Calculated properties

formula & symmetry & theory & result \\
\hline
Ti4C2BiSb & P-6m2 & r2SCAN meta-GGA & resistivity times mean free path along worst axis 39.1 ×10⁻¹⁶ Ω m² \\
RbZnScF6 & Imma & r2SCAN meta-GGA & mean Bader charge (Rb) 0.94 e; mean Bader charge (Zn) 1.53 e; mean Bader charge (Sc) 2.25 e; mean Bader charge (F) -0.79 e \\
MnScGaS4 & Pnma & r²SCAN shifted to the HSE06 gap & refractive index at 589 nm (along a) 2.70; refractive index at 589 nm (along b) 2.62; refractive index at 589 nm (along c) 2.75 \\
ScRh2Zn & Fm-3m & r2SCAN meta-GGA & shear modulus 69.9 GPa; Young's modulus 184 GPa; Poisson ratio 0.32; density 8.88 g/cm³; hydrostatic bulk modulus 169 GPa; universal anisotropy index 0.15 \\